Simulation summary

| Compound | Space group | Theory | m$_e$* [m0] |
|---|---|---|---|
| Ba$_3$Lu$_4$O$_9$ | R3, rhombohedral | r2SCAN | 0.58 |
| Ca$_3$Ga$_2$As$_4$ | C2/c, monoclinic | r2SCAN | 0.48 |